Simulation summary

When PtZnSb (F-43m) is calculated with DFT-r2SCAN, the enthalpy of formation is -0.5 eV atom⁻¹.
When CGe2Si5 (I-42m) is calculated with DFT-r2SCAN, the enthalpy of formation is 0.1 eV atom⁻¹.
We ran optB86b-vdW on A15 Nb3Si and found that its enthalpy of formation is -0.4 eV atom⁻¹.
We ran DFT-HSE06 on In2GaPAs2 (I-4m2) (remark: doubtful: it includes the strain energy of another functional's geometry) and found that its enthalpy of formation is -0.4 eV atom⁻¹.
We ran PET-OMat-S (machine-learned potential) on Mg2Sc2Cd3Zn (P-4m2) and found that its enthalpy of formation is -0.3 eV atom⁻¹.
When Hf2S2SeTe (P3m1) is calculated with DFT-PBEsol (remark: doubtful: it includes the strain energy of another functional's geometry), the enthalpy of formation is -1.3 eV atom⁻¹.
When BiSbSTe2 (Cm) is calculated with PET-OMAD-S+D3(BJ) (machine-learned potential), the enthalpy of formation is -0.2 eV atom⁻¹.
When K2Cs2OAt2 (I4/mmm) is calculated with r2SCAN+rVV10, the enthalpy of formation is -1.6 eV atom⁻¹.
We ran DFT (LDA) on InNb3 (P4/mmm) (remark: doubtful: it includes the strain energy of another functional's geometry) and found that its enthalpy of formation is 0.0 eV atom⁻¹.
When Ba4TeO3 (Pm-3m) is calculated with DFT-PBEsol, the enthalpy of formation is -1.9 eV atom⁻¹.
When In2Au2MgSr (P-3m1) is calculated with DFT-PBEsol, the enthalpy of formation is -0.5 eV atom⁻¹.
When CsAgCl2 (P4/nmm) is calculated with DFT-r2SCAN, the enthalpy of formation is -1.5 eV atom⁻¹.
We ran MACE-MPA-0 (machine-learned potential) on Nb5TiSb2 (P-4m2) and found that its enthalpy of formation is -0.3 eV atom⁻¹.
When SnSi5As8 (Pm) is calculated with DFT-r2SCAN, the enthalpy of formation is 0.1 eV atom⁻¹.
When In3Cu3AuAg2Y3 (Imm2) is calculated with DFT (LDA) (remark: doubtful: it includes the strain energy of another functional's geometry), the enthalpy of formation is -0.4 eV atom⁻¹.
When CuK4RbSb2 (R-3m) is calculated with r2SCAN+D3(BJ) (remark: doubtful: it includes the strain energy of another functional's geometry), the enthalpy of formation is -0.5 eV atom⁻¹.